Computed values

r²SCAN gives a neutral vacancy on the Al sublattice ($\mathrm{V_{Al}}$) in MgIrRhAl in F$\bar{4}$3m (32-atom supercell, elemental reference states) an E$_{f}$ of 5.52 eV.
As measured, CdO (Fm-3m) has a mean surface energy of 0.5 J/m² (rough surface enthalpy from heat of dissolution of powder, heat of solution calorimetry). SevenNet-0 (machine-learned potential) gives CdO(001) surface in Fm$\bar{3}$m (16.5 Å thick film) a surface formation energy of 0.51 J m⁻².
r2SCAN+rVV10+SOC gives La$_{2}$PtN$_{2}$ in I4/mmm an atomic volume of 17.7 Å³ per atom.
GGA-PBEsol gives the (10-10) surface of Ca2RhAl3 in P63/mmc (4.8 Å film) a calculated E$_{gap}$ of 0.00 eV.
HSE06+D3 gives NbOBr2 in C2 an atomic volume of 23.4 Å³ per atom.
r2SCAN+rVV10 predicts that VPd$_{2}$NiGe$_{2}$(100) surface in P2$_{1}$/m (18.6 Å thick film) has an electronic density of states near the Fermi level (within about 0.2 eV) of 0.618 states/eV per atom.
PET-OMat-S (machine-learned potential) predicts that SnPbSi4Ge6 in C2 has a modulus of rigidity (Hill average) of 39.42 GPa, an E$_{Hill}$ of 96.47 GPa, a Γ-point frequency of the computational cell's topmost phonon branch of 375.6 cm^-1, a mixing enthalpy with respect to C2221 SnSi$_{2}$Ge$_{3}$ and C2221 PbSi$_{2}$Ge$_{3}$ of 1.038 meV/atom, a ν$_{VRH}$ of 0.224 and a v$_{L}$ (polycrystal) of 4.750 km/s.
GGA-PBEsol predicts that a neutral vacancy on the Si sublattice ($\mathrm{v_{Si}}$) in V$_{2}$CSi in P6$_{3}$/mmc (32-atom supercell, elemental reference states) has an E$_{f}$ of 1.91 eV.
PBEsol+SOC predicts that CsFeI2Br in C2/m has a maximum spin magnetic moment on a single atom of 3.258 μB and a maximum magnitude of the site-projected orbital moment of 0.134 μB.
HSE gives TiNb$_{3}$C$_{2}$As$_{2}$(11$\bar{2}$0) surface in P3m1 (8.2 Å thick film) a calculated E$_{gap}$ of 0.00 eV.
r²SCAN gives the (10-11) surface of RuPt2Al4 in R-3m (10.8 Å film) a work function Φ of 4.43 eV.
HSEsol gives Pb replacing Si ($\mathrm{Pb_{Si}}$) (site 1 of 2) in Pt$_{2}$Si in P31m (site fraction 1/9) an electronic density of states near the Fermi level (within about 0.4 eV) of 0.138 states/eV per atom.
GGA-PBEsol predicts that Cu replacing Ni ($\mathrm{Cu_{Ni}}$) (next to 3 Fe and 9 Ni) in Fe$_{3}$Co$_{3}$Ni$_{4}$ in P3m1 (with 25% copper) has an electronic density of states near the Fermi level (within about 0.4 eV) of 1.075 states/eV per atom, a spin polarization around the Fermi energy of -38.21 %, a net spin magnetization integrated over the cell of 13.71 μB and a maximum spin magnetic moment on a single atom of 2.306 μB.
r²SCAN gives neutral antisite Cu on the La sublattice ($\mathrm{Cu_{La}}$) in La$_{2}$PdCu$_{3}$As$_{4}$ in P$\bar{4}$m2 (30-atom host supercell) an average outward breathing displacement of the defect's nearest neighbours of -0.008 Å and a maximum atomic displacement in the host lattice of 0.361 Å.
SevenNet-0 (machine-learned potential) gives TiAlIr2Co8 in P-4m2 an atomic volume of 12.1 Å³ per atom.
r²SCAN predicts that Ga3Al3N4P2 in P3m1 has an a of 3.352 Å and a lattice parameter c of 16.72 Å.
GGA-PBEsol predicts that Cd replacing Fe ($\mathrm{Cd_{Fe}}$) in full-Heusler Co$_{2}$FeSi (site fraction 1/8) has an electronic density of states near the Fermi level (within about 0.4 eV) of 0.943 states/eV per atom, a spin polarization around the Fermi energy of -59.06 %, a net spin magnetization integrated over the cell of 38.56 μB and a maximum spin magnetic moment on a single atom of 2.791 μB.
rVV10 predicts that Y replacing Hf ($\mathrm{Y_{Hf}}$) (site 1 of 2) in HfTiS$_{3}$Se in P$\bar{1}$ (site fraction 1/4) (remark: doubtful: it relaxed to a cell whose proportions differ from the given one's by over 8%) has an electronic density of states near the Fermi level (within about 0.4 eV) of 0.263 states/eV per atom.
SOGGA predicts that Ti2Co3Ir2Pt in C2/m has an electronic density of states near the Fermi level (within about 0.4 eV) of 1.029 states/eV per atom, a modulus of rigidity (Hill average) of 162.5 GPa, an E$_{Hill}$ of 408.5 GPa, a ν$_{VRH}$ of 0.257, a v$_{L}$ (polycrystal) of 5.976 km/s and a transverse acoustic velocity v$_{T}$ in polycrystalline form of 3.419 km/s.
GFN1-xTB (tight binding) gives neutral antisite Ge on the Sn sublattice ($\mathrm{Ge_{Sn}}$) (next to 2 C) in Sn$_{2}$Si$_{6}$C$_{5}$Ge$_{3}$ in Pm (32-atom host supercell) an electronic density of states near the Fermi level (within about 0.4 eV) of 0.132 states/eV per atom.
PBEsol+DMFT predicts that Ti$_{4}$Mn$_{4}$VFe$_{3}$Al$_{4}$ in P$\bar{4}$3m has a highest long-lived on-site d-electron moment in the paramagnetic (PM) phase of 2.198 μB and an instantaneous d-shell moment (maximum over sites) of 2.757 μB.
BEEF-vdW predicts that In replacing Tl ($\mathrm{In_{Tl}}$) in CaTl$_{2}$O$_{4}$ in Cmcm (site fraction 1/12) (remark: doubtful: it includes the strain energy of another functional's geometry) has a substitution energy of -2.29 eV.
r²SCAN predicts that a (001)-cut slab of VCuAl (thickness of about 8 Å, with substitution of the outermost Cu by Au) has a work function Φ of 4.93 eV.
DFT-LDA gives a 2D form of SbP in R3m (layer number N = 1) (remark: doubtful) an ionisation energy of 5.53 eV.
GGA-PBEsol gives SrMnNiGe$_{2}$(100) surface in I$\bar{4}$m2 (6.2 Å thick film) an electronic density of states near the Fermi level (within about 0.2 eV) of 0.623 states/eV per atom, a spin polarization around the Fermi energy of -15.00 % and a maximum spin magnetic moment on a single atom of 3.181 μB.
r²SCAN predicts that W substituting for Pd (site 2 of 2) in TiAl3-type Pd3In in I4/mmm (1 in 24) has an a of 4.071 Å, a lattice parameter c of 7.751 Å, a mean dopant-site bond length (CN = 12) of 2.800 Å and a change in average atomic volume of 0.481 %.
HSE predicts that the (11-20) surface of Hf3NbN4 in R-3m (6.3 Å film) has a work function Φ of 3.15 eV.
HSE predicts that Ti replacing vanadium ($\mathrm{Ti_{V}}$) (site 1 of 2) in Zr$_{3}$V$_{3}$C in Fd$\bar{3}$m (site fraction 1/12) (remark: doubtful: the cell isn't fully relaxed) has an electronic density of states near the Fermi level (within about 0.4 eV) of 0.874 states/eV per atom.
DFT-LDA predicts that the (11-20) surface of Ga3Al2P3Sb2 in R3m (8.1 Å film) (remark: doubtful: it includes the strain energy of another functional's geometry) has a surface formation energy of 0.71 J m⁻².
HISS predicts that neutral interstitial In ($\mathrm{In_{i}}$) in ordered Ag$_{3}$In$_{0.5}$Al$_{0.5}$ in R$\bar{3}$ (32-atom host supercell) has an electronic density of states near the Fermi level (within about 0.4 eV) of 0.233 states/eV per atom.
MS-PBEl gives Hf$_{2}$TlC in P6$_{3}$/mmc (remark: doubtful: it includes the strain energy of another functional's geometry) a formation energy of -0.70 eV atom⁻¹.
In the lab, the (0001) surface of Fe2O3 (R-3c) shows a work function of 5.4 eV (α, single crystal, (0001) face, polished and annealed). GGA-PBEsol gives the (0001) surface of Fe2O3 in R-3c (6.6 Å film) a work function Φ of 4.14 eV.